Task: estimate the r2SCAN ΔSCF result for an In atom (neighbours O at 2.05, 2.08, 2.13, 2.20 and 2.26 Å; nearest metal Zn at 3.10 Å; 2.15 Å from the defect) at an O vacancy (charge +2; the missing O was bonded to 2 In, 1 Ga and 1 Zn; nearest metals Ga at 2.0 Å, Zn at 2.0 Å, In at 2.2 Å, In at 2.7 Å and In at 2.8 Å) in underdense amorphous InGaZnO₄ of density 5.53 g/cm³ (remark: not checked against measurements; a learned potential made the glass; without the cell's charged background, about 0.2 eV higher per unit of positive charge).
Answer: XPS chemical shift ΔEb of the In 3d level relative to its mean in the defect-free film 0.59 eV

Task: estimate the PBEsol ΔSCF on r2SCAN geometries result for Hᵢ-Oᵢ in c-In₂O₃ (charge +1, atom: In with 7 O at 2.12 to 2.35 Å, 2.2 Å from the defect) (remark: such values missed their lab check, which had only other elements).
Answer: indium 3d core-electron binding energy minus its value at the same site in the defect-free lattice 0.67 eV and ΔEB(In 3d) relative to the perfect-crystal In site average 0.68 eV